Calculated properties

ordered Ge₀.₅Si₀.₅O₂ (P2₁/c), point defect Vac_O× (next to 1 Ge and 2 Si), 36-atom cell, from the pure elements / SevenNet-0+D3(BJ) (machine-learned potential) / ΔEf 5.70 eV
CsCl-type CdSr, point defect Nᵢ×, 32-atom cell, Sr-rich / PET-OMAD-S (machine-learned potential) / ΔEf -0.17 eV
O₃RuSr (Cmcm), point defect Vac_O× (5-fold site), 30-atom cell, from the pure elements / MACE-MPA-0 (machine-learned potential) / ΔEf 3.68 eV
ordered Si₀.₅Ge₀.₅ (P3m1), point defect Vac_Ge× (site 1 of 4), 32-atom cell, Ge-rich / RPBE / ΔEf 3.18 eV
ordered Zr₀.₅Ti₀.₅Si (Pmn2₁), point defect Ti_Zr×, 32-atom cell, from the pure elements / PBE / ΔEf 0.47 eV
Cu₆GaSn (P-6m2), point defect Vac_Cu× (site 2 of 2), 24-atom cell, from the pure elements / r2SCAN / ΔEf 0.54 eV
BaO₆Sb₂ (P-31m), point defect Vac_Sb×, 27-atom cell, from the pure elements / SevenNet-0 (machine-learned potential) / ΔEf 12.29 eV
LiNaO₆Ta₂ (R3), point defect Li_Na×, 40-atom cell, from the pure elements / MACE-MPA-0 (machine-learned potential) / ΔEf -0.25 eV
MgO₆Zn₅ (Cm), point defect Mg_Zn× (site 5 of 5), 24-atom cell, from the pure elements / PET-OMat-S (machine-learned potential) / ΔEf -2.40 eV
CN₄Nb₃Zr₂ (Cm), point defect Nb_Zr× (next to 6 N), 30-atom cell, from the pure elements / vdW-DF2 (remark: doubtful: it includes the strain energy of another functional's geometry) / ΔEf 1.32 eV
F₈FeMg₃ (Cmmm), point defect Vac_F× (site 1 of 3), 24-atom cell, from the pure elements / PBEsol / ΔEf 5.87 eV
trigonal Se, point defect Cuᵢ×, 27-atom cell, from the pure elements / PBE+D3(BJ) (remark: doubtful) / ΔEf 1.20 eV